Simulation summary

With DFT-r2SCAN, we obtain for SrLa$_4$Pt$_4$ (#87) (remark: with spin-orbit coupling) an energy above competing phases of 44 meV/atom. With DFT-r2SCAN, we obtain for Cu4Sn (I4/m) (remark: with spin-orbit coupling) an energy above competing phases of 51 meV/atom. With DFT-r2SCAN, we obtain for La$_5$CuPb$_3$ (#193) (remark: with spin-orbit coupling) an energy above competing phases of 43 meV/atom. Calculations on YPt8 (I4/mmm) with DFT-r2SCAN (remark: with spin-orbit coupling) yield an energy above competing phases of 59 meV/atom. With DFT-r2SCAN, we obtain for NiSbTe (#198) (remark: with spin-orbit coupling) an energy above competing phases of 41 meV/atom. Calculations on Bi$_7$Ga$_{16}$CrS$_{32}$ (#79) with DFT-r2SCAN (remark: with spin-orbit coupling) yield an energy above competing phases of 21 meV/atom. Calculations on Ta2NiAs (P21/m) with DFT-r2SCAN (remark: with spin-orbit coupling) yield an energy above competing phases of 32 meV/atom. With DFT-r2SCAN, we obtain for TbIrPb (#189) (remark: with spin-orbit coupling) an energy above competing phases of 41 meV/atom. Calculations on BiP5 (P21/m) with r2SCAN+rVV10 (remark: with spin-orbit coupling) yield an energy above competing phases of 68 meV/atom. Calculations on HfTe$_4$ (#11) with r2SCAN+rVV10 (remark: with spin-orbit coupling) yield an energy above competing phases of 31 meV/atom. Calculations on Bi2O2Te (I4/mmm) with DFT-HSE06 (remark: with spin-orbit coupling) yield an energy above competing phases of 45 meV/atom. Calculations on RbCu$_2$Sb$_2$ (#12) with r2SCAN+rVV10 (remark: with spin-orbit coupling) yield an energy above competing phases of 31 meV/atom. Calculations on BiHgO$_3$ (#167) with DFT-r2SCAN (remark: with spin-orbit coupling) yield an energy above competing phases of 84 meV/atom. Calculations on NaAu$_2$Sb$_2$ (#12) with r2SCAN+rVV10 (remark: with spin-orbit coupling) yield an energy above competing phases of 33 meV/atom. With DFT-r2SCAN, we obtain for PbTi2SnO6 (Amm2) (remark: with spin-orbit coupling) an energy above competing phases of 60 meV/atom. With r2SCANh, we obtain for Sr7PbNb16O32 (Cm) (remark: with spin-orbit coupling) an energy above competing phases of 32 meV/atom. Calculations on CaPr$_2$Te$_4$ (#122) with r2SCAN+rVV10 (remark: with spin-orbit coupling) yield an energy above competing phases of 31 meV/atom. Calculations on Bi$_{11}$Sc$_{12}$AsO$_{48}$ (#5) with r2SCANh (remark: with spin-orbit coupling) yield an energy above competing phases of 51 meV/atom. Calculations on Ti2Ta2NbC5 (R3m) with DFT-r2SCAN (remark: with spin-orbit coupling) yield an energy above competing phases of 41 meV/atom. With DFT-r2SCAN, we obtain for SrSc$_2$Pt$_3$ (#123) (remark: with spin-orbit coupling) an energy above competing phases of 31 meV/atom. Calculations on SrAl$_2$Te$_2$Se$_2$ (#66) with r2SCAN+rVV10 yield an energy above competing phases of 20 meV/atom and a cohesive energy of 4.05 eV/atom. Calculations on beta-PdBi with DFT-r2SCAN (remark: with spin-orbit coupling) yield an energy above competing phases of 52 meV/atom.